Computed values

Formula, Space group, System, Functional, Remark, Result
Mn_Cu substitutional defect at the (112) symmetric [1-10]-tilt grain boundary in θ-CuAl2, -, "one Cu atom replaced by solute per 0.83 nm² of GB, 1.5 Å from the boundary plane", r²SCAN, not checked against measurements, segregation energy from a substitutional site in bulk CuAl2 (negative if bound) -0.23 eV
cluster of 5 Mn atoms on a WSe2 monolayer, -, minimum-energy piled-up or vertical arrangement, r2SCAN+rVV10, -, shortest Mn-Mn distance within the cluster 2.59 Å; shortest distance to a surface Se atom 2.51 Å; net Bader charge on the cluster 1.11 e; net Hirshfeld spin moment on the cluster 3.4 μB; adhesion energy against the free cluster frozen in this shape (positive if bound) 1.88 eV
amorphous SiO2 with 4.1 OH per nm², -, "MoO2Cl2 adsorbed on a full inhibitor layer of acetic acid (bound by AcOH + OH* → C2H3O2* + H2O; 3.4 per nm²), 1.45 nm² cell, gas at 10 Pa", transition-state theory on optB88-vdW//r2SCAN+rVV10, not checked against measurements; one patch of a glass that a learned potential made; the slab has a lower form; with estimated vibrations, "log10 of the equilibrium fractional coverage by the intact molecule, ignoring reactions (400 °C) -7.8"
amorphous In-Ga-Zn-O (In:Ga:Zn = 2:1:2), -, "11 non-hydroxyl O atoms (those within 4 Å of the defect) at interstitial H (charge +1; as a hydroxyl; nearest metals In at 2.5 Å, Zn at 2.7 Å, In at 2.8 Å, Ga at 2.9 Å and In at 3.1 Å)", r²SCAN, "not checked against measurements; a learned potential made the glass; without the cell's charged background, about 0.2 eV higher per unit of positive charge", mean initial-state O 1s binding-energy shift (relative to the same atoms without the defect) 0.10 eV
dissociation of HfH3Cl into HfH2Cl and H in the gas phase, -, -, r2SCAN-D4//ωB97X-D3(BJ), not checked against measurements, bond dissociation energy at 0 K 3.25 eV
AlN, -, "C_{Al}, charge 0, spin 1/2, about Cs symmetry, nucleus: Al with 4 N at 1.85 to 1.99 Å, 3.06 Å from the atom with the most spin, mean of 2 alike", HSE06, -, quadrupole coupling eQVzz/h of ²⁷Al 7.05 MHz; field-gradient asymmetry η 0.64; net spin on the atom (in its Voronoi cell) 0.012 electrons; net s spin on the atom (in its PAW sphere) 0.002 electrons; net p spin on the atom (in its PAW sphere) 0.002 electrons; net d spin on the atom (in its PAW sphere) 0.002 electrons
S-decorated O vacancy near the interface of amorphous Al2O3 on amorphous InGaZnO4, -, "in the amorphous Al2O3, 1.2 Å away from interface 1", HSE06, one site in one model; a metastable level; the glass itself may hold the carrier; this method missed its lab check, transition level above valence band of amorphous InGaZnO4 (+1/0) 0.81 eV
single-crystal zirconium with (0001) surface orientation, -, -, RPBE, the program warned about an electronic state; the slab's magnetism may be an artefact, work function 4.0 eV
NiAl, Pm-3m, "Ti substituting for Al at the (110) antiphase boundary, R = 1/2[1-11], after in-plane sliding away from the ideal structure", PBEsol on r2SCAN geometries, not checked against measurements, "segregation energy (on the site nearest the fault plane, negative if bound) -0.098 eV"
YMgTl, P-62m, r2SCAN structure, HSE06, -, "product ρλ of resistivity and mean free path (constant mean free path, along a) 190 ×10⁻¹⁶ Ω m²; product ρλ of resistivity and mean free path (constant mean free path, along c) 68.6 ×10⁻¹⁶ Ω m²; product ρλ of resistivity and mean free path (constant mean free path, from the conductivity's mean over directions) 120 ×10⁻¹⁶ Ω m²"
"hydroxylated ZrO2(-111) in the monoclinic phase, with 4.5 bridging OH/nm²", -, "tricarbonyl(trimethylenemethane)ruthenium adsorbed on a full inhibitor layer of 3-hexyne (bound by hexyne + H* → C6H11*; 3.0 per nm²), less one molecule per cell,, 1.33 nm² supercell", r2SCAN+rVV10, the reference layer relaxed to a lower form, shortest distance from the molecule's O to the surface's Zr 2.72 Å; height of the precursor's Ru above the undisturbed layer's top heavy atom -0.7 Å; net Bader charge of the adsorbed molecule -0.03 e
reaction W((CH3)3CN)* → W(CH3C(CH2)(CH3)N)* + H* on Si-terminated tetragonal WSi2(112), -, -, rev-vdW-DF2, this method puts whole depositions too far uphill, reaction energy (each species adsorbed separately) -0.15 eV
"P42/nmc tetragonal Hf0.5Zr0.5O2, Fe on 6.25% of cation sites, compensating O vacancies on 1.56% of O sites", -, "zero external stress, random alloy modelled by one Hf15Zr15Fe2O63 SQS", r²SCAN, "not checked against measurements; the cell is held, and may deform if free", mean optical permittivity 4.95
Si(nPr)(OMe)3 adsorbed on bare Cu(111), -, "adsorbed without dissociation, 0.67/nm²", r2SCAN+rVV10, -, shortest bond from adsorbate O to surface Cu 2.24 Å; largest change in Si-O bond length on adsorption 0.027 Å; largest change in C-O bond length on adsorption 0.024 Å
β-Si3N4(0001) with 6.0 surface NH2 and 6.0 surface NH species per square nanometre, -, "reaction N-Ta(NMe2)4* + NH3 → N-Ta(NH2)(NMe2)3* + HNMe2 (co-reactant's ligand exchange; following N-H* + Ta(NMe2)5 → N-Ta(NMe2)4* + HNMe2; the grafted Ta is bonded to one NH of the surface), 1.50 nm² surface cell", ωB97M-V//r2SCAN+rVV10, not checked against measurements, "adsorption energy before reaction (negative if bound) -0.33 eV; reaction energy (from the separated reactants to the separated products) -0.14 eV; reaction energy (from the separated reactants to the separated products, at the best site found) -0.21 eV; reaction energy (from the separated reactants to the adsorbed products, before desorption) -0.36 eV; desorption energy of the gaseous product 0.22 eV"
elementary step C2* → 2C* on aluminum-terminated Al3Ti(110), -, -, r2SCAN+rVV10//rev-vdW-DF2, not checked against measurements, reaction energy (each species adsorbed separately) 0.65 eV
the aqueous equilibrium [Fe(H2O)6]³⁺ + C2H3N3 ⇌ [Fe(C2H3N3)(H2O)5]³⁺ + H2O, -, "ligand, in any protonation state: 1,2,3-triazole", ωB97M-V/SMD//B3LYP-D4 with 12 explicit outer waters, this method missed its lab check; the method's mean absolute error on like measurements is 1.8 log units, log10 of the binding constant at 25 °C -0.9; standard Gibbs energy of reaction at 25 °C 5.0 kJ/mol
twin boundary on (11-22) in WC-type TaN, -, -, PBEsol, not checked against measurements, grain boundary energy 2.946 J/m²
orthorhombic YF3, Pnma, Ge on Y's site, HSE06, this method missed its lab check on levels, emission width at 300 K (hole capture at charge -2) 0.82 eV
Zn substituting for Ru at the Σ3 (112)[1-10] symmetric tilt grain boundary in CsCl-type RuAl, -, 2.29 at/nm² of solute, r2SCAN + Landauer transport, this method missed its lab check on pure metals' clean boundaries; may not be converged, specific resistance added to the clean boundary's 0.41 fΩ m²; specific resistance 1.07 fΩ m²; mean electron reflection probability 59.3 %; Landauer conductance per area 0.5566 ×10¹⁵ S/m²
amorphous In-Ga-Zn-O (In:Ga:Zn = 2:3:1), -, "In atom (neighbours O at 2.06, 2.09, 2.10, 2.32 and 2.41 Å; nearest metal Ga at 3.03 Å; 2.15 Å from the defect) at an O vacancy (charge +1; the missing O was bonded to 3 In; nearest metals In at 2.0 Å, In at 2.1 Å, In at 2.5 Å, Zn at 3.4 Å and Ga at 3.5 Å)", r²SCAN, not checked against measurements; a learned potential made the glass; this method's Ga and In couplings were 30 to 70% too small in two measured radicals; the isotropic part lacks core polarization; this form is never the stable one in HSE06, isotropic ¹¹⁵In hyperfine coupling 924 MHz; principal ¹¹⁵In hyperfine value (smallest in size) 892 MHz; principal ¹¹⁵In hyperfine value (middle in size) 898 MHz; principal ¹¹⁵In hyperfine value (largest in size) 983 MHz
Au, Fm-3m, "isolated 1.17 nm thick (110) slab, 8-monolayer film, J ∥ [1-10], 300 K", RPBE on rescaled r2SCAN geometries, not checked against measurements, ballistic conductance per width (Fermi level shifted by -0.2 eV) 13.4 G₀/nm; ballistic conductance per width (Fermi level shifted by -0.1 eV) 13.5 G₀/nm; ballistic conductance per width (Fermi level shifted by +0.1 eV) 14.1 G₀/nm; ballistic conductance per width (Fermi level shifted by +0.2 eV) 14.0 G₀/nm
"Co–Lu pair (neutral atoms, isolated)", -, "lowest state found, V(r)/(Z_1Z_2e²/4πε_0r)", scalar-relativistic r2SCAN, not checked against measurements, screening function (0.7 Å apart) 0.0169; screening function (0.8 Å apart) 0.0106; screening function (0.9 Å apart) 0.00674
gaseous ZrEtCl, -, name: chloro(ethyl)zirconium, CCSD(T)//ωB97X-D3(BJ), not checked against measurements; a ground state's spin is unsure, vertical ionization energy 6.51 eV; adiabatic ionization energy 6.34 eV; adiabatic electron affinity 0.99 eV